| Crystal | Case | Method | dav(Hg–C_ligand) [Å] | Mean Hg–OH bond distance [Å] | Mean mercury–oxygen distance for inner-sphere water ligands [Å] | Total number of HBs donated to the outer solvating waters | Number of hydrogen bonds donated to the solute by outer-shell water molecules |
|---|---|---|---|---|---|---|---|
| uncharged aqueous species [Hg(C5H7O2)(OH)(H2O)] | T-shaped, singlet, ligand bound by 1 C; ligand, in any protonation state: acetylacetonate | B3LYP-D4/C-PCM with 12 explicit outer waters | 2.150 | 2.056 | 2.772 | 3 | 5 |